Computed values

crystal, space group, method, result
K2AtCl, R-3m, r2SCAN+rVV10, minimum K–Cl interatomic distance 3.19 Å; minimum K–At interatomic distance 3.53 Å
K2PaOsO6, Fm-3m, r2SCAN, minimum Os–O interatomic distance 1.96 Å; minimum Pa–O interatomic distance 2.17 Å; minimum K–O interatomic distance 2.92 Å
Mg₃Cu₄Al₂, No. 12, r2SCAN, minimum Cu–Al interatomic distance 2.42 Å; shortest Cu–Cu bond length 2.44 Å; minimum Mg–Cu interatomic distance 2.62 Å
TiMnRuSb, No. 216, r2SCAN, minimum Mn–Sb interatomic distance 2.66 Å; minimum Ti–Mn interatomic distance 2.66 Å; minimum Ti–Ru interatomic distance 2.66 Å
C₁₈H₁₄N₄O₂, No. 2, r2SCAN+rVV10, minimum H–N interatomic distance 1.03 Å; minimum C–H interatomic distance 1.08 Å; minimum C–O interatomic distance 1.23 Å; minimum C–N interatomic distance 1.34 Å; shortest C–C bond length 1.39 Å
SrHf₄(AsO₄)₆, No. 148, r2SCAN, minimum As–O interatomic distance 1.67 Å; minimum Hf–O interatomic distance 2.01 Å; minimum Sr–O interatomic distance 2.60 Å
MgNi₂Pt₉, No. 123, r2SCAN, minimum Ni–Pt interatomic distance 2.70 Å; shortest Pt–Pt bond length 2.71 Å; minimum Mg–Pt interatomic distance 2.74 Å
MgAu₈Al₂, No. 12, r2SCAN, minimum Au–Al interatomic distance 2.64 Å; minimum Mg–Au interatomic distance 2.77 Å
Co₂Al, No. 164, r2SCAN, minimum Co–Al interatomic distance 2.43 Å; shortest Co–Co bond length 2.45 Å
CaAg2Ge2, P4/nmm, r2SCAN, minimum Ag–Ge interatomic distance 2.50 Å; minimum Ca–Ge interatomic distance 3.25 Å
ScCu₆Zn₆, No. 71, r2SCAN, shortest Cu–Cu bond length 2.43 Å; minimum Cu–Zn interatomic distance 2.47 Å; minimum Sc–Zn interatomic distance 2.89 Å
Ca₃ZnGa₃Ge₂, No. 189, r2SCAN, minimum Ga–Ge interatomic distance 2.73 Å; minimum Zn–Ga interatomic distance 2.76 Å; minimum Ca–Zn interatomic distance 2.94 Å
CsAuTl, No. 14, r2SCAN, minimum Au–Tl interatomic distance 2.83 Å; minimum Cs–Au interatomic distance 3.65 Å
Cu2Mn3O8, C2, r2SCAN+U, minimum Mn–O interatomic distance 1.84 Å; minimum Cu–O interatomic distance 1.93 Å
Pd₆CuAl₅, No. 71, r2SCAN, minimum Pd–Al interatomic distance 2.60 Å; minimum Pd–Cu interatomic distance 2.65 Å
Ge2ICl3, C2/m, r2SCAN+rVV10, minimum Ge–Cl interatomic distance 2.34 Å; minimum Ge–I interatomic distance 2.85 Å
InBi, No. 225, r2SCAN+rVV10, minimum In–Bi interatomic distance 3.11 Å
MnFe, Pmma, r2SCAN, shortest Fe–Fe bond length 2.47 Å; shortest Mn–Mn bond length 2.55 Å
Ba₃Zn₃In₈, No. 71, r2SCAN, minimum Zn–In interatomic distance 2.85 Å; minimum Ba–Zn interatomic distance 3.46 Å; minimum Ba–In interatomic distance 3.51 Å
CoMnAlO₄, No. 91, r2SCAN+U, minimum Al–O interatomic distance 1.87 Å; minimum Mn–O interatomic distance 1.94 Å; minimum Co–O interatomic distance 1.96 Å
BaCo₂V₂O₈, No. 148, r2SCAN+U, minimum V–O interatomic distance 1.66 Å; minimum Co–O interatomic distance 2.07 Å; minimum Ba–O interatomic distance 2.96 Å
Tl4TmBi3S8, R-3m, r2SCAN+rVV10, minimum Tm–S interatomic distance 2.73 Å; minimum Bi–S interatomic distance 2.83 Å; minimum Tl–S interatomic distance 3.15 Å
Sc₄Mo₂Al₃C₃, No. 15, r2SCAN, minimum Mo–C interatomic distance 2.08 Å; minimum Sc–C interatomic distance 2.27 Å; shortest Al–Al bond length 2.68 Å
ScMgZrZn, No. 99, r2SCAN, minimum Sc–Zn interatomic distance 2.85 Å; minimum Zr–Zn interatomic distance 2.91 Å; minimum Mg–Zr interatomic distance 3.11 Å